Calculated properties

1. CdZn5STe5 [P3m1, no. 156], Cu_Cd, sublattice concentration 1/4: r2SCAN+D3(BJ)-ATM (remark: doubtful: it includes the strain energy of another functional's geometry) substitution energy 0.83 eV
2. WNbS2Se2 [P3m1, no. 156], Bi_Nb, sublattice concentration 1/4: PBE+D3(BJ) substitution energy 4.64 eV
3. InAlPAs [P3m1], Ga substituting for Al (site 1 of 3), 1 in 9: RPBE (remark: doubtful: it includes the strain energy of another functional's geometry) substitution energy 0.38 eV
4. cubic SrTiO3 [Pm-3m], La substituting for Sr, 1 in 8: SevenNet-0 (machine-learned potential) substitution energy -1.19 eV
5. TaIrSi [Pnma, no. 62], Ru_Ir, sublattice concentration 1/8: PET-OMat-S (machine-learned potential) substitution energy 0.40 eV
6. Sr2HfSnO6 [I4/m, no. 87], Ga_Sn, sublattice concentration 1/4: GGA-PBEsol (remark: doubtful: it includes the strain energy of another functional's geometry) substitution energy 1.08 eV
7. GaSb, Hg_Ga, sublattice concentration 1/16: r²SCAN substitution energy 0.86 eV
8. Al2AsSb [R3m], Sn substituting for Al (next to 3 As and 1 Sb), 1 in 16: PET-OMat-S (machine-learned potential) substitution energy 0.94 eV
9. delafossite CuInO2 [R-3m], Cl substituting for O, 1 in 14: PBE+D3(BJ) (remark: doubtful: it includes the strain energy of another functional's geometry) substitution energy 2.46 eV
10. WMoS4 [P-6m2, no. 187], Nb_W, sublattice concentration 1/4: LDA (remark: doubtful: it includes the strain energy of another functional's geometry) substitution energy -0.62 eV
11. TaWO4 [P-6m2], Nb substituting for Ta, 1 in 4: r²SCAN (remark: doubtful: it includes the strain energy of another functional's geometry) substitution energy 0.10 eV
12. Si7Ge [Cm, no. 8], As_Ge, sublattice concentration 1/4: GGA-PBE (remark: doubtful: it includes the strain energy of another functional's geometry) substitution energy 0.31 eV
13. ZrCl3 [P6_3/mcm, no. 193], S_Cl, sublattice concentration 1/18: rev-vdW-DF2 substitution energy 0.27 eV
14. Ca2Ge [I4/mmm, no. 139], Na_Ca, doped at 1 in 16, biaxially strained by +1.5% in the (001) plane: SevenNet-l3i5 (machine-learned potential) substitution energy 0.80 eV
15. LuAl3 [P6_3/mmc, no. 194], Zn_Al, sublattice concentration 1/18: rev-vdW-DF2 (remark: doubtful: it includes the strain energy of another functional's geometry) substitution energy 0.15 eV
16. GaBN2 [P3m1], Sn substituting for Ga (site 1 of 3), 1 in 12: r²SCAN substitution energy 4.90 eV
17. In2GaSb3 [P3m1, no. 156], Cd_In (site 2 of 2), sublattice concentration 1/8: LDA (remark: doubtful: it includes the strain energy of another functional's geometry) substitution energy 0.55 eV
18. GeBi2Te4 [R-3m, no. 166], Sb_Ge, sublattice concentration 1/4: LDA substitution energy 0.38 eV
19. CdSiN2 [R3m, no. 160], Ag_Cd, sublattice concentration 1/7: LDA (remark: doubtful: it includes the strain energy of another functional's geometry) substitution energy 1.18 eV
20. NaLaOSe [R3m], As substituting for Se, 1 in 13: r²SCAN (remark: doubtful: it includes the strain energy of another functional's geometry) substitution energy 3.05 eV
21. CuAu-ordered AlGaN2, C_N, sublattice concentration 1/16: PET-OMat-S (machine-learned potential) substitution energy 3.79 eV
22. SnGeSe2 [Pmn21], Cl substituting for Se (next to 3 Ge), 1 in 16: LDA (remark: doubtful) substitution energy -0.20 eV
23. In3Ga2AlN6 [P3m1, no. 156], Zn_In (site 3 of 3), sublattice concentration 1/9: LDA (remark: doubtful: it includes the strain energy of another functional's geometry) substitution energy 0.81 eV
24. rock-salt AlAs [Fm-3m], Si substituting for As, 1 in 27: GGA-PBEsol (remark: doubtful) substitution energy 1.19 eV